Calculated properties

When Se₂F (P1, no. 1) (at a temperature of 300 K) is calculated with r²SCAN+rVV10, the cubic forces at classical thermal displacements percent of harmonic is 18, the four phonon percent of heat carrying phonons scattering is 23 and the tunnelling percent of conductivity is 19. We ran r²SCAN+U and HSE06 on BaFeSi₄O₁₀ (P4/ncc, no. 130) and found that its highest polar longitudinal frequency is 1285 cm-1. We ran HSE06 with spin–orbit coupling on holes in silver sulfide (Cmcm, no. 63) and found that its Seebeck coefficient at 900 K (doping 1e+18 per cm³) is 770 μV/K, its Seebeck coefficient at 900 K (doping 1e+19 per cm³) is 572 μV/K, its Seebeck coefficient at 900 K (doping 1e+20 per cm³) is 375 μV/K and its Seebeck coefficient at 900 K (doping 1e+21 per cm³) is 187 μV/K. When Y₄SnTe₄ (C2/m, no. 12) (at a temperature of 300 K) is calculated with r²SCAN+rVV10, the frequency below which heat is carried (50%) is 41 cm-1 and the frequency below which heat is carried (90%) is 105 cm-1.